DFT results

1. rock-salt SrTe: r²SCAN with spin–orbit coupling intrinsic thermopower at 900 K with a scattering rate proportional to the density of states -265 uV/K
2. Ga<sub>8</sub>As<sub>7</sub>P (F-43m, #216): r²SCAN with spin–orbit coupling intrinsic thermopower at 600 K with a scattering rate proportional to the density of states -824 uV/K, intrinsic thermopower at 900 K with a scattering rate proportional to the density of states -544 uV/K